First-principles data

Compound	Case	Method	Remark	Result
5L WSe2 (AbA BcB AbA BaB AcA)	sites lettered from the bottom, anions in capitals	HSE06-D3(BJ) on r²SCAN+rVV10 geometries	not checked against measurements	ΔV (top vacuum − bottom vacuum) -44.4 mV; vertical electric polarisation P_2D (upwards taken as positive) -0.393 pC/m
double-layer α-In2Se3 with an AbBcA lower layer (4-fold side down) and a BaCcB upper layer (4-fold side up)	sites lettered from the bottom, anions in capitals	optB86b-vdW	not checked against measurements; a layer's own planes slip at some shifts, so it may keep its form only by symmetry	ΔV (top vacuum − bottom vacuum) 30.5 mV; interlayer C-mode frequency (rigid-layer approximation) 12.9 cm⁻¹; rigid-layer breathing mode frequency 21.8 cm⁻¹; site-averaged interlayer electrostatic potential difference φ_upper − φ_lower 30.8 mV
AbbA BaC structure of the antiparallel (AP) bilayer with PtSe2 above GaSe	sites lettered from the bottom, anions in capitals, strained to a common lattice	optB86b-vdW	not checked against measurements	ΔV (top vacuum − bottom vacuum) -122.1 mV; interlayer C-mode frequency (rigid-layer approximation) 12.8 cm⁻¹; rigid-layer breathing mode frequency 25.8 cm⁻¹
a parallel bilayer of PtSe2 on HfS2 midway between AbC AbC and AbC BcA stacking	sites lettered from the bottom, anions in capitals, strained to a common lattice	optB86b-vdW	not checked against measurements	ΔV (top vacuum − bottom vacuum) 26.9 mV
H-type WSe2/MoSe2 heterobilayer with AbA/CbC stacking (bottom/top)	sites lettered from the bottom, anions in capitals, strained to a common lattice	HSE06-D3(BJ) on r²SCAN+rVV10 geometries	not checked against measurements	ΔV (top vacuum − bottom vacuum) -25.9 mV
a parallel bilayer of H-WTe2 on H-MoTe2 in AbA CaC stacking	sites lettered from the bottom, anions in capitals, strained to a common lattice	optB86b-vdW	not checked against measurements	ΔV (top vacuum − bottom vacuum) 98.3 mV; interlayer C-mode frequency (rigid-layer approximation) 15.3 cm⁻¹; rigid-layer breathing mode frequency 23.3 cm⁻¹
Janus WSSe monolayer (S-W-Se, Se facing up) on a single WSe2 layer in AbA CbC registry	sites lettered from the bottom, anions in capitals, strained to a common lattice	rev-vdW-DF2	not checked against measurements	ΔV (top vacuum − bottom vacuum) 621.2 mV; interlayer C-mode frequency (rigid-layer approximation) 11.8 cm⁻¹; rigid-layer breathing mode frequency 24.6 cm⁻¹
parallel bilayer of PtS2 on HfS2 midway between AbC AbC and AbC BcA stacking	sites lettered from the bottom, anions in capitals, strained to a common lattice	optB86b-vdW	not checked against measurements	ΔV (top vacuum − bottom vacuum) -35.1 mV
antiparallel bilayer of HfS2 on GaS midway between AbbA BaC and AbbA CbA stacking	sites lettered from the bottom, anions in capitals, strained to a common lattice	HSE06-D3(BJ) on r²SCAN+rVV10 geometries	not checked against measurements	ΔV (top vacuum − bottom vacuum) -12.8 mV
3-layer stack of WSi2N4 in AbBcBbA BcCaCcB AbBcBbA stacking	sites lettered from the bottom, anions in capitals	HSE06-D3(BJ) on r²SCAN+rVV10 geometries	not checked against measurements	ΔV (top vacuum − bottom vacuum) 0.0 mV; vertical electric polarisation P_2D (upwards taken as positive) 0.000 pC/m
an antiparallel bilayer of ZrSe2 on GaSe in AbbA CbA stacking	sites lettered from the bottom, anions in capitals, strained to a common lattice	optB86b-vdW	not checked against measurements	ΔV (top vacuum − bottom vacuum) -98.6 mV; interlayer C-mode frequency (rigid-layer approximation) 16.7 cm⁻¹; rigid-layer breathing mode frequency 29.1 cm⁻¹
AbbA AcB structure of the antiparallel (AP) bilayer with CdBr2 above InSe	sites lettered from the bottom, anions in capitals, strained to a common lattice	optB86b-vdW	not checked against measurements	ΔV (top vacuum − bottom vacuum) 26.1 mV
an antiparallel bilayer of PtS2 in AbC AcB stacking	under a vertical pressure of 4 GPa, sites lettered from the bottom, anions in capitals	rev-vdW-DF2	not checked against measurements	ΔV (top vacuum − bottom vacuum) 156.6 mV; interlayer C-mode frequency (rigid-layer approximation) 29.7 cm⁻¹; rigid-layer breathing mode frequency 50.2 cm⁻¹; site-averaged interlayer electrostatic potential difference φ_upper − φ_lower 143.2 mV
MoSSe/MoSe2 heterobilayer with AbA BcB stacking (top layer Se-Mo-S from the bottom up)	sites lettered from the bottom, anions in capitals, strained to a common lattice	rev-vdW-DF2 in Quantum ESPRESSO on VASP's geometries	not checked against measurements; a Janus layer's step is sensitive to this code's pseudopotentials	ΔV (top vacuum − bottom vacuum) -717.1 mV
an antiparallel bilayer of SnSe2 on GaSe in AbbA BaC stacking	sites lettered from the bottom, anions in capitals, strained to a common lattice	rev-vdW-DF2	not checked against measurements	ΔV (top vacuum − bottom vacuum) -103.8 mV; interlayer C-mode frequency (rigid-layer approximation) 13.4 cm⁻¹; rigid-layer breathing mode frequency 25.9 cm⁻¹
parallel bilayer of SnS2 on H-MoTe2 in AbA CaB stacking	sites lettered from the bottom, anions in capitals, strained to a common lattice	rev-vdW-DF2	not checked against measurements; rough, as the gap is nearly or fully closed	ΔV (top vacuum − bottom vacuum) -226.2 mV; interlayer C-mode frequency (rigid-layer approximation) 13.1 cm⁻¹; rigid-layer breathing mode frequency 27.1 cm⁻¹
2L MoSe2 (3R, AbA/BcB)	at -2% biaxial strain, sites lettered from the bottom, anions in capitals	HSE06-D3(BJ) on r²SCAN+rVV10 geometries	not checked against measurements	ΔV (top vacuum − bottom vacuum) -39.0 mV
parallel bilayer of ZrS2 on H-MoTe2 in AbA CaB stacking	sites lettered from the bottom, anions in capitals, strained to a common lattice	rev-vdW-DF2	not checked against measurements; rough, as the gap is nearly or fully closed	ΔV (top vacuum − bottom vacuum) -417.4 mV; interlayer C-mode frequency (rigid-layer approximation) 10.7 cm⁻¹; rigid-layer breathing mode frequency 32.3 cm⁻¹
a parallel bilayer of CdI2-type PbCl2 on InSe midway between AbbA BcA and AbbA CaB stacking	sites lettered from the bottom, anions in capitals, strained to a common lattice	HSE06-D3(BJ) on r²SCAN+rVV10 geometries	not checked against measurements	ΔV (top vacuum − bottom vacuum) 53.9 mV
bilayer of WSSe (S-W-Se from the bottom) on MoSe2 midway between AbA BaB and AbA CbC stacking	sites lettered from the bottom, anions in capitals, strained to a common lattice	optB86b-vdW	not checked against measurements	ΔV (top vacuum − bottom vacuum) 665.2 mV
5-layer stack of InSe in AbbA CaaC AbbA CaaC AbbA stacking	sites lettered from the bottom, anions in capitals	HSE06-D3(BJ) on r²SCAN+rVV10 geometries	not checked against measurements	ΔV (top vacuum − bottom vacuum) 0.0 mV; vertical electric polarisation P_2D (upwards taken as positive) 0.000 pC/m
parallel-stacked BN bilayer with the top-layer anions directly above the bottom-layer cations	sites lettered from the bottom, anions in capitals	HSE06-D3(BJ) on r²SCAN+rVV10 geometries	not checked against measurements	ΔV (top vacuum − bottom vacuum) 109.2 mV
parallel bilayer of ZrS2 on GaSe midway between AbbA BcA and AbbA CaB stacking	sites lettered from the bottom, anions in capitals, strained to a common lattice	HSE06-D3(BJ) on r²SCAN+rVV10 geometries	not checked against measurements	ΔV (top vacuum − bottom vacuum) -18.4 mV
AbA BcB-stacked parallel heterobilayer of WS2 atop MoS2	sites lettered from the bottom, anions in capitals, strained to a common lattice	HSE06-D3(BJ) on r²SCAN+rVV10 geometries	not checked against measurements	ΔV (top vacuum − bottom vacuum) -24.8 mV